Simulation summary

r2SCAN predicts that a MIM capacitor stack with an amorphous Al2O3 dielectric, Mo(110) electrodes and 6.2 added O atoms per nm² (the stack's interface 1) (remark: one small model of the interface; the same calculation in HSE06 failed its lab check on electron barriers) has a p-type Schottky barrier height (Fermi level to oxide VBM) of 2.92 eV.
PBEsol gives a symmetric Ru(0001)/a-Al2O3/Ru(0001) capacitor structure (the stack's interface 1) (remark: one small model of the interface; the same calculation in HSE06 failed its lab check on electron barriers) a p-type Schottky barrier height (Fermi level to oxide VBM) of 1.99 eV.
LAK predicts that a stack of monoclinic HfO2(001) between TaN(001) electrodes (interface 2) (remark: one small model of the interface; the same calculation in HSE06 failed its lab check on electron barriers) has a p-type Schottky barrier height (Fermi level to oxide VBM) of 4.32 eV.
HSE06 gives a stack of orthorhombic Hf0.5Zr0.5O2 between TiN(111) electrodes with 5.6 more O per nm² (interface 1) (remark: one small model of the interface; run without spin; this method failed its lab check on electron barriers) a p-type Schottky barrier height (Fermi level to oxide VBM) of 5.24 eV.